Computed values

crystal & symmetry & system & theory & remark & elastic Debye temperature [K] \\
\hline
Ba4MgTe5 & R-3m & - & DFT (PBEsol) & - & 171.8 \\
WRu2Co & P4/mmm & - & DFT (PBEsol) & - & 494.5 \\
Ta₅Mo₃ & Cmmm, No. 65 & - & DFT (PBEsol) & - & 297.3 \\
SnGeSi₄ & Cm, No. 8 & - & PET-OMat-S (machine-learned potential) & - & 414.6 \\
Sn2TiO4 & P-3m1 & - & DFT (PBEsol) & - & 298.9 \\
LaSeF & R-3m & - & DFT (PBEsol) & - & 214.4 \\
TaPd & P4/mmm, No. 123 & - & DFT (PBEsol) & - & 317.8 \\
KYSSe & R3m, No. 160 & - & HISS & - & 306.2 \\
In₂NbVO₈ & P2, No. 3 & - & PET-OMAD-S (machine-learned potential) & - & 441.4 \\
ScIn₃GaN₅ & R3m, No. 160 & - & DFT (PBEsol) & - & 407.6 \\
RuIr & P4/mmm & - & DFT-LDA & - & 517.3 \\
Fe₃RuPt₈ & C2/m, No. 12 & - & SevenNet-l3i5 (machine-learned potential) & not the ground state; doubtful: it relaxed to a cell whose proportions differ from the given one's by over 8% & 262.0 \\
CaAg₂Te₂ & P3̄m1, No. 164 & - & DFT-LDA & - & 174.8 \\
Ca₂HfZrSb₄ & P2/m, No. 10 & - & DFT (PBEsol) & - & 245.3 \\
ScZn₂Ga & P4/mmm, No. 123 & - & DFT (PBEsol) & - & 370.8 \\
ZnCd2HgSe4 & Cm & - & GAM & - & 178.0 \\
TaCuGa₂ & P4/mmm, No. 123 & - & r2SCAN meta-GGA & - & 375.3 \\
FrCs3Br4 & Cmmm & - & DFT (PBEsol) & - & 107.0 \\
Ag₂CdZn₃AlGaS₈ & P1, No. 1 & - & SevenNet-l3i5 (machine-learned potential) & - & 270.5 \\
CuHg₂BSe₂S₂ & Pmn2₁, No. 31 & - & DFT (PBEsol) & - & 235.9 \\
RbZnSb & P6̄m2, No. 187 & - & DFT (PBEsol) & - & 204.2 \\
La2IrTe & R-3m & - & BEEF-vdW & - & 195.6 \\
dipotassium ditelluride & Pbam, No. 55 & - & r2SCAN meta-GGA & - & 158.2 \\
In₂Ga₄AlSb₇ & Imm2, No. 44 & - & PET-OMAD-S+D3(BJ) (machine-learned potential) & - & 223.0 \\
Sr2ZnO2Cl2 & I4/mmm & - & HISS & - & 359.5 \\
Sc₂ZrRu₃Si₃ & Amm2, No. 38 & - & DFT (PBEsol) & - & 511.1 \\
MgVO₂ & C2/m, No. 12 & - & LC-ωPBE & - & 802.0 \\
GeSi₃O₈ & Pmmm, No. 47 & - & DFT (PBEsol) & - & 1020 \\
In₃PSb₂ & P3m1, No. 156 & - & DFT (PBEsol) & - & 212.5 \\
Li₆BiSb & P4/mmm, No. 123 & superlattice, 1/1 stacking & DFT (PBEsol) & - & 304.3 \\
AuMgCu₂ & P4/mmm, No. 123 & - & DFT (PBEsol) & - & 289.2 \\
Ru₃Zn & P4/mmm, No. 123 & - & HSE06 hybrid DFT & - & 442.8 \\